Simulation summary

With r²SCAN-D4//ωB97X-D3(BJ), we obtain for the electron-impact appearance of Pt(CO)3⁺ from gaseous Pt(CO)3(py), with neutral py and 2 e⁻ as co-products (py: pyridine) (remark: not checked against measurements) a thermochemical threshold energy at 0 K of 9.15 eV.
With r²SCAN-D4//ωB97X-D3(BJ), we obtain for the gas-phase dissociative ionization e⁻ + Mn(EtCp)(OH) → Mn(OH)⁺ + EtCp + 2 e⁻ (remark: not checked against measurements) a thermochemical threshold energy at 0 K of 10.56 eV.
Calculations on the gas-phase dissociative electron attachment e⁻ + Co(CO)(NO)(NMe3) → Co(NO)(NMe3)⁻ (as loosely held pieces) + CO with r²SCAN-D4//ωB97X-D3(BJ) (remark: not checked against measurements) yield a thermochemical threshold energy at 0 K of 2.36 eV.
With CCSD(T)//ωB97X-D3(BJ), we obtain for the gas-phase dissociative electron attachment e⁻ + InMe(OSiMe3) → In(OSiMe3)⁻ + CH3 (remark: not checked against measurements) a thermochemical threshold energy at 0 K of 0.24 eV.
Calculations on the gas-phase dissociative electron attachment e⁻ + IrCp(CO)(thf) → Ir(CO)(thf)⁻ + Cp (thf: tetrahydrofuran) with r²SCAN-D4//ωB97X-D3(BJ) (remark: not checked against measurements) yield a thermochemical threshold energy at 0 K of 2.07 eV.
Calculations on the gas-phase ion-pair formation e⁻ + PH(NEtMe)2 → P(NEtMe)2⁺ + H⁻ + e⁻ with ωB97M-V//ωB97X-D3(BJ) (remark: not checked against measurements) yield a thermochemical threshold energy at 0 K of 7.76 eV.
Calculations on the gas-phase dissociative ionization e⁻ + GaCl2(iPr-amd) → GaCl(iPr-amd)⁺ + Cl + 2 e⁻ (iPr-amd: N,N'-diisopropylacetamidinato) with ωB97M-V//ωB97X-D3(BJ) (remark: not checked against measurements) yield a thermochemical threshold energy at 0 K of 10.42 eV.
Calculations on the gas-phase dissociative ionization e⁻ + RuH(hfac)(CO)2 → RuH(CO)2 + hfac⁺ (rearranged) + 2 e⁻ (hfac: hexafluoroacetylacetonato) with ωB97M-V//ωB97X-D3(BJ) (remark: not checked against measurements) yield a thermochemical threshold energy at 0 K of 14.66 eV.
With PBE0-D3(BJ)//ωB97X-D3(BJ), we obtain for the gas-phase dissociative electron attachment e⁻ + MgCp(CF3) → MgCp⁻ + CF3 (remark: not checked against measurements) a thermochemical threshold energy at 0 K of 1.85 eV.
With ωB97M-V//ωB97X-D3(BJ), we obtain for the gas-phase dissociative ionization e⁻ + Ti(OMe)4(SMe2) → Ti(OMe)3(SMe2) + OCH3⁺ (rearranged) + 2 e⁻ (remark: not checked against measurements) a thermochemical threshold energy at 0 K of 10.93 eV.
With B2GP-PLYP-D3(BJ)//ωB97X-D3(BJ), we obtain for the gas-phase dissociative electron attachment e⁻ + TaCl4(Me-amd) → TaCl3(Me-amd) + Cl⁻ (Me-amd: N,N'-dimethylacetamidinato) (remark: not checked against measurements) a thermochemical threshold energy at 0 K of 0.50 eV.
With PBE0-D3(BJ)//ωB97X-D3(BJ), we obtain for the gas-phase dissociative electron attachment e⁻ + CrCpF → CrF⁻ + Cp (remark: not checked against measurements) a thermochemical threshold energy at 0 K of 2.35 eV.
With PBE0-D3(BJ)//ωB97X-D3(BJ), we obtain for the gas-phase dissociative ionization e⁻ + CrO2(NMe2)2 → CrO2(NMe2) + NMe2⁺ (rearranged) + 2 e⁻ (remark: not checked against measurements; the double hybrid and the other functionals disagree) a thermochemical threshold energy at 0 K of 8.12 eV.
Calculations on the gas-phase dissociative electron attachment e⁻ + CrO2(NEtMe)2 → CrO(NEtMe)2⁻ + O with r²SCAN-D4//ωB97X-D3(BJ) (remark: not checked against measurements; the double hybrid and the other functionals disagree) yield a thermochemical threshold energy at 0 K of 4.65 eV.
With PBE0-D3(BJ)//ωB97X-D3(BJ), we obtain for the gas-phase dissociative ionization e⁻ + MnCp(CO)(CNMe) → MnCp(CNMe) + CO⁺ + 2 e⁻ (CNMe: methyl isocyanide) (remark: not checked against measurements; a ground state's spin is unsure) a thermochemical threshold energy at 0 K of 14.87 eV.
With r²SCAN-D4//ωB97X-D3(BJ), we obtain for the gas-phase dissociative ionization e⁻ + ZrPh(OMe)3 → ZrPh(OMe)2⁺ (rearranged) + OCH3 + 2 e⁻ (remark: not checked against measurements) a thermochemical threshold energy at 0 K of 10.38 eV.
With ωB97M-V//ωB97X-D3(BJ), we obtain for the gas-phase dissociative electron attachment e⁻ + PH(NEtMe)2 → P(NEtMe)2⁻ + H (remark: not checked against measurements) a thermochemical threshold energy at 0 K of 2.65 eV.
Calculations on the gas-phase dissociative ionization e⁻ + WCl5(NMe3) → WCl4(NMe3) + Cl⁺ + 2 e⁻ with ωB97M-V//ωB97X-D3(BJ) (remark: not checked against measurements) yield a thermochemical threshold energy at 0 K of 15.35 eV.
With ωB97M-V//ωB97X-D3(BJ), we obtain for the gas-phase dissociative ionization e⁻ + Zr(OMe)3(OSiMe3) → Zr(OMe)3⁺ + OSiMe3 + 2 e⁻ (remark: not checked against measurements) a thermochemical threshold energy at 0 K of 11.55 eV.
Calculations on the gas-phase dissociative electron attachment e⁻ + SbCl2(OtBu) → SbCl2 + OtBu⁻ with ωB97M-V//ωB97X-D3(BJ) (remark: not checked against measurements) yield a thermochemical threshold energy at 0 K of 1.32 eV.
With PBE0-D3(BJ)//ωB97X-D3(BJ), we obtain for the gas-phase dissociative electron attachment e⁻ + Mg(NH2)(NHtBu) → Mg(NHtBu)⁻ + NH2 (remark: not checked against measurements) a thermochemical threshold energy at 0 K of 2.36 eV.
With CCSD(T)//ωB97X-D3(BJ), we obtain for the gas-phase dissociative ionization e⁻ + VH(NHMe)3 → V(NHMe)3⁺ + H + 2 e⁻ (remark: not checked against measurements; some of this molecule's thresholds have a large triples correction) a thermochemical threshold energy at 0 K of 8.61 eV.
With CCSD(T)//ωB97X-D3(BJ), we obtain for the dissociative attachment process e + CF3CHFCF3 → F⁻ + CF3CHFCF2 in the gas phase (parent molecule: 1,1,1,2,3,3,3-heptafluoropropane) (remark: not checked against measurements) a thermochemical threshold energy at 0 K of 1.98 eV.
With PBE0-D3(BJ)//ωB97X-D3(BJ), we obtain for the gas-phase dissociative electron attachment e⁻ + BMe3(PMe3) → BMe2(PMe3) + CH3⁻ (remark: not checked against measurements) a thermochemical threshold energy at 0 K of 3.55 eV.